Simulation summary

crystal & case & functional & remark & result \\
\hline
H-terminated Si0.5Ge0.5(100)-(2×1) with one H per dimer atom & etch step (*Ge)2(*SiH)Ge• + NF3(g) → (*Ge)2(*SiH)GeF + NF2(g) (the dangling bond taking F from NF3), 1.22 nm² surface cell & transition-state theory on HSE06-D3(BJ)//r2SCAN+rVV10 & this method missed its lab check on barriers; one random arrangement of the alloy; semilocal DFT tends to lower or remove radicals' barriers & log10 of the elementary-step rate per free surface site in s⁻¹ from the gas at p = 1 Torr and T = 25 °C -0.6; log10 of the elementary-step rate per free surface site in s⁻¹ from the gas at p = 1 Torr and T = 250 °C 1.1; log10 of the elementary-step rate per free surface site in s⁻¹ from the gas at p = 1 Torr and T = 600 °C 2.2; decadic logarithm of the barrier-crossing rate constant in s⁻¹ from the adsorbed state at 25 °C 7.9 \\
(2×1)-reconstructed Si(100) surface with each dimer atom capped by a single H & etch step (*Si)2(*SiH)Si• + CH3F(g) → (*Si)2(*SiH)SiF + CH3(g) (the dangling bond taking F from CH3F), 1.18 nm² surface cell & transition-state theory on rev-vdW-DF2//r2SCAN+rVV10 & r2SCAN+rVV10 missed its lab check on barriers; semilocal DFT tends to lower or remove radicals' barriers & log10 of the elementary-step rate per free surface site in s⁻¹ from the gas at p = 1 Torr and T = 25 °C -3.7; log10 of the elementary-step rate per free surface site in s⁻¹ from the gas at p = 1 Torr and T = 250 °C -0.4; log10 of the elementary-step rate per free surface site in s⁻¹ from the gas at p = 1 Torr and T = 600 °C 1.6; decadic logarithm of the barrier-crossing rate constant in s⁻¹ from the adsorbed state at 25 °C 2.6; decadic logarithm of the barrier-crossing rate constant in s⁻¹ from the adsorbed state at 250 °C 7.0 \\
a-SiO2 slab with a surface OH concentration of 4.1 per nm² & reaction O-H* + SiMe4 → O-SiMe3* + CH4 (first ligand exchange), 1.45 nm² supercell & transition-state theory on RPBE//r2SCAN+rVV10 & r2SCAN+rVV10 missed its lab check on barriers; one patch of a glass that a learned potential made; the reference surface relaxed to a lower form & common logarithm of the reaction rate in s⁻¹ per open site under 1 Torr of reactant gas at 100 °C -24.1; common logarithm of the reaction rate in s⁻¹ per open site under 1 Torr of reactant gas at 200 °C -18.7; common logarithm of the reaction rate in s⁻¹ per open site under 1 Torr of reactant gas at 300 °C -15.1; common logarithm of the reaction rate in s⁻¹ per open site under 1 Torr of reactant gas at 400 °C -12.5 \\
(2×1)-reconstructed Ge(100) surface with each dimer atom capped by a single Br & etch step (*Ge)2(*GeBr)GeBr + HCl(g) → (*Ge)2GeBrCl + *GeHBr (HCl breaking the Ge-Ge dimer bond), 1.28 nm² surface cell & transition-state theory on HSE06-D3(BJ)//r2SCAN+rVV10 & r2SCAN+rVV10 missed its lab check on barriers & log10 of the elementary-step rate per free surface site in s⁻¹ from the gas at p = 1 Torr and T = 25 °C -26.4; log10 of the elementary-step rate per free surface site in s⁻¹ from the gas at p = 1 Torr and T = 250 °C -13.8; log10 of the elementary-step rate per free surface site in s⁻¹ from the gas at p = 1 Torr and T = 600 °C -6.9; decadic logarithm of the barrier-crossing rate constant in s⁻¹ from the adsorbed state at 25 °C -20.6; decadic logarithm of the barrier-crossing rate constant in s⁻¹ from the adsorbed state at 250 °C -6.9 \\
hydroxylated monoclinic HfO2(-111), with 2.3 terminal OH, 2.3 bridging OH and 2.3 H2O per nm² & reaction O-H* + GaMe3 → O-GaMe2* + CH4 (first ligand exchange), 1.31 nm² cell & transition-state theory on r2SCAN+rVV10 & this method missed its lab check on barriers & common logarithm of the barrier-crossing frequency per free site, in s⁻¹, from the gas at 1 Torr and 200 °C 4.3; common logarithm of the barrier-crossing frequency per free site, in s⁻¹, from the gas at 1 Torr and 300 °C 3.5; common logarithm of the barrier-crossing frequency per free site, in s⁻¹, from the gas at 1 Torr and 400 °C 3.0 \\
fluorinated α-Al2O3(0001), with 10.2 F per nm² & ligand transfer F* + GaCl3 → Cl* + GaFCl2, which hands Cl to a top Al atom (originally bonded to 2 O and 2 F), 1.37 nm² cell & transition-state theory on RPBE//r2SCAN+rVV10 & r2SCAN+rVV10 missed its lab check on barriers; a higher saddle may lie on the way; the starting site has a lower form & log10 of the gas-surface reaction rate per open site in s⁻¹ at 1 Torr and 150 °C, gas phase as the initial state -7.8; log10 of the gas-surface reaction rate per open site in s⁻¹ at 1 Torr and 250 °C, gas phase as the initial state -6.2; log10 of the gas-surface reaction rate per open site in s⁻¹ at 1 Torr and 350 °C, gas phase as the initial state -5.1; common logarithm of the elementary-step rate constant in s⁻¹ at 150 °C, referenced to the adsorbed state 3.3 \\
otherwise clean GaN(11-20) & reaction H2(g) + C2H5* → H* + C2H6(g) (exchange with a surface group; the molecule's H atom bonds to the surface group's C atom, and the rest of the molecule stays on the surface) at a surface Ga atom, a neighbouring N bears H, 1.14 nm² cell & transition-state theory on ωB97M-V//r2SCAN+rVV10 & not checked against measurements & common logarithm of the barrier-crossing frequency per free site, in s⁻¹, from the gas at 1 Torr and 700 °C -3.1; common logarithm of the barrier-crossing frequency per free site, in s⁻¹, from the gas at 1 Torr and 900 °C -2.0; common logarithm of the barrier-crossing frequency per free site, in s⁻¹, from the gas at 1 Torr and 1100 °C -1.2 \\
bare monoclinic WO3(001) & etch step *W + *OH + HF(g) → *W-F + H2O(g) (HF turning OH into H2O; once the site has reacted with 1 HF), 1.08 nm² cell & transition-state theory on RPBE//r2SCAN+rVV10 & not checked against measurements; the barrier may be largely the molecule's release from another site; the products lie above the transition state & log10 of the gas-surface reaction rate per open site in s⁻¹ at 1 Torr and 600 °C, gas phase as the initial state 1.8 \\
β-Si3N4(0001) with 6.0 F and 6.0 NH per nm² & etch step (*N)2SiF2 + CH3F(g) → (*N)SiF3 + *N(CH3) (CH3F breaking the Si-N back bond; once the site has reacted with 1 HF; the site also has a dative bond to *NH2), 1.50 nm² cell & transition-state theory on HSE06-D3(BJ)//r2SCAN+rVV10 & r2SCAN+rVV10 missed its lab check on barriers & log10 of the elementary-step rate per free surface site in s⁻¹ from the gas at p = 1 Torr and T = 25 °C -41.0; log10 of the elementary-step rate per free surface site in s⁻¹ from the gas at p = 1 Torr and T = 250 °C -22.9; log10 of the elementary-step rate per free surface site in s⁻¹ from the gas at p = 1 Torr and T = 600 °C -13.0; decadic logarithm of the barrier-crossing rate constant in s⁻¹ from the adsorbed state at 25 °C -35.2; decadic logarithm of the barrier-crossing rate constant in s⁻¹ from the adsorbed state at 250 °C -15.8 \\
3C-SiC(001)-2×1, otherwise covered with H & reaction CH3Cl(g) → CH3* + Cl* (dissociative adsorption) at the two atoms of one dimer (bare Si and bare Si), 1.52 nm² surface cell & transition-state theory on RPBE//r2SCAN+rVV10 & r2SCAN+rVV10 missed its lab check on barriers & common logarithm of the barrier-crossing frequency per free site, in s⁻¹, from the gas at 1 Torr and 1100 °C 1.7; common logarithm of the barrier-crossing frequency per free site, in s⁻¹, from the gas at 1 Torr and 1350 °C 2.1; common logarithm of the barrier-crossing frequency per free site, in s⁻¹, from the gas at 1 Torr and 1600 °C 2.4 \\